At the DFT (PBEsol) level, tetragonal LaPd<sub>2</sub>GeSi in I4mm, #107 shows an incompressibility of 125 GPa.
At the DFT (PBEsol) level, tetragonal CsRbCd<sub>2</sub>Bi<sub>2</sub> in P4mm, #99 shows an incompressibility of 18 GPa.
At the MACE-MPA-0 (machine-learned potential) level, monoclinic Cd<sub>3</sub>SbBr<sub>2</sub>Cl in Pm, #6 shows an incompressibility of 13 GPa.
According to MACE-MPA-0 (machine-learned potential), rhombohedral Pt<sub>3</sub>Au<sub>2</sub> in R-3m, #166 has an incompressibility of 205 GPa.
According to DFT (PBEsol), cubic HfCu<sub>3</sub>S<sub>4</sub> in P-43m, #215 has an incompressibility of 37 GPa.
At the GFN1-xTB (tight binding) level, tetragonal In<sub>3</sub>Ga<sub>2</sub>N<sub>5</sub> in I-4m2, #119 shows an incompressibility of 85 GPa.
At the DFT (PBEsol) level, monoclinic KAgCdS<sub>2</sub> in P2/c, #13 shows an incompressibility of 21 GPa.
According to DFT (PBEsol), monoclinic In<sub>2</sub>Ga<sub>2</sub>PSbN<sub>2</sub> in Pm, #6 has an incompressibility of 83 GPa.
At the MACE-MPA-0 (machine-learned potential) level, tetragonal RbNaOsO<sub>4</sub> in I-4, #82 shows an incompressibility of 25 GPa.
According to DFT (PBEsol), tetragonal CoRhSi<sub>4</sub> in P4/mmm, #123 has an incompressibility of 177 GPa.
According to PET-MAD-S 1.6+D3(BJ) (machine-learned potential), trigonal ZnHg<sub>7</sub>SSe<sub>7</sub> in P3m1, #156 has an incompressibility of 51 GPa.
According to MACE-MPA-0 (machine-learned potential), monoclinic Zn<sub>4</sub>Se<sub>3</sub>Te in Cm, #8 has an incompressibility of 52 GPa.
According to MACE-MPA-0 (machine-learned potential), rhombohedral YLiO<sub>2</sub> in R-3m, #166 has an incompressibility of 93 GPa.
According to DFT (PBEsol), tetragonal La<sub>2</sub>AgAl<sub>7</sub> in P-4m2, #115 has an incompressibility of 78 GPa.
At the MACE-MPA-0 (machine-learned potential) level, tetragonal Sb<sub>4</sub>BNAs<sub>4</sub> in I-4, #82 shows an incompressibility of 30 GPa.
At the DFT (PBEsol) level, hexagonal Ru<sub>4</sub>CuAl<sub>5</sub> in P-6m2, #187 shows an incompressibility of 181 GPa.